Compound & Case & Theory & Remark & Shortest bond length Zn-O [Å] & Longest bond length Zn-O [Å] & Bond length Zn-C (to the adsorbate) [Å] \\
\hline
ZnO(0001) (wurtzite, hydroxylated, 5.6 bridging OH/nm²) & surface Zn atom (bonded to 3 O, and to C of the adsorbate; 1.1 Å below the adsorbate-free surface's top heavy atom) beside intact adsorbed CO, coverage 0.92 per nm² & r2SCAN+rVV10 & the slab has an unscreened polarization field; a bond of the surface opens & 1.96 & 2.05 & 2.08 \\